1. tetragonal Cs2GeSnCl6 (P4/mmm, #123): PBEsol volumetric mass density 3.559 g/cm³, mean distance to the closest neighbouring atom 2.869 angstrom, length of lattice vector a 5.394 angstrom, c-axis lattice parameter 10.74 angstrom, average Ge-site bond length (6 nearest neighbors) 2.659 angstrom
2. cubic SnK2Br6, in the unit cell of K2SeBr6: GLLB-SC (remark: doubtful) directionally averaged hole effective mass (harmonic mean) 1.159 m₀
3. orthorhombic MnNbB4 (Pmmm, #47), uniaxial [010] strain of -1.5%: PBEsol total magnetic moment per atom 0.0 μB per atom
4. cubic TaK2Cl6 (Fm-3m, #225), uniaxial [110] strain of +3%: PET-MAD-S 1.6 (machine-learned potential) strain-induced change in total energy 1.499 meV atom⁻¹, uniaxial stress σ (positive in tension) 0.540 GPa